Simulation summary

SevenNet-l3i5 (machine-learned potential) run on TiTaC (space group I41md) finished: formation energy = -0.64 eV per atom
optB88-vdW run on Al4TeSeS2Br4 (space group P1) finished: formation energy = -1.27 eV per atom
PBEsol run on potassium nitrite (space group Amm2) finished: formation energy = -0.98 eV per atom; vs experimental value: KNO2 (rhombic): formation enthalpy = -88.39 kcal/mol (298 K)
RPA@r2SCAN run on LiSr2CuO4 (space group P4/mmm) finished: formation energy = -2.16 eV per atom
HSE06 run on MgZn2Ga3 (space group Cmmm) finished: formation energy = -0.02 eV per atom
PET-OMAD-S+D3(BJ) (machine-learned potential) run on SiBiTe3 (space group P-31m) finished: formation energy = -0.13 eV per atom
HSE06 run on Rh4Ni (space group Immm) finished: formation energy = 0.08 eV per atom
TM run on LaRu2B2 (space group Fddd) finished: formation energy = -0.47 eV per atom
HSE06 run on NiAuAgIn (space group I-4m2) finished: formation energy = -0.05 eV per atom
vdW-DF3-opt1 run on Pd5ZnSe (space group P4/mmm) (remark: doubtful: it includes the strain energy of another functional's geometry) finished: formation energy = -0.31 eV per atom
LDA run on Sn2PbTe3 (space group P6322) (remark: doubtful: it includes the strain energy of another functional's geometry) finished: formation energy = -0.22 eV per atom
PBEsol run on ordered Mg0.5Cd0.5Cu (space group Fm-3m) finished: formation energy = -0.04 eV per atom
optB88-vdW run on Cs2CaGeCl6 (space group Fm-3m) (remark: doubtful: it includes the strain energy of another functional's geometry) finished: formation energy = -2.09 eV per atom
RPA@r2SCAN run on ZnAlB4 (space group Immm) finished: formation energy = 0.09 eV per atom
r2SCAN-L run on YNi2Ge (space group R-3m) finished: formation energy = -0.55 eV per atom
HSE06 run on cesium nitrite (space group Imm2) finished: formation energy = -0.90 eV per atom; vs experimental value: CsNO2 (Pm-3m): formation enthalpy = -85 kcal/mol (298 K)